DFT results

r²SCAN+rVV10 predicts that C$_{12}$H$_{44}$Cl$_{12}$In$_2$N$_6$O$_4$ [P$\bar{1}$, No. 2] has a 5p-projected electron count per In site in the occupied bands of 0.8, a DOS-weighted average of E − E$_{VBM}$ over occupied In 5p states of -2.03 eV, a 2p-projected electron count per C site in the occupied bands of 2.9, a DOS-weighted average of E − E$_{VBM}$ over occupied C 2p states of -4.83 eV, a 2p-projected electron count per O site in the occupied bands of 5.0 and a DOS-weighted average of E − E$_{VBM}$ over occupied O 2p states of -3.49 eV. r²SCAN+rVV10 gives rhombohedral UBa3LiS6 [R-3c] a 5p-projected electron count per Ba site in the occupied bands of 6.0, a DOS-weighted average of E − E$_{VBM}$ over occupied Ba 5p states of -12.34 eV, a 6d-projected electron count per U site in the occupied bands of 2.9, a 5f-projected electron count per U site in the occupied bands of 2.9, a DOS-weighted average of E − E$_{VBM}$ over occupied U 5f states of -0.96 eV and a 3p-projected electron count per S site in the occupied bands of 5.0.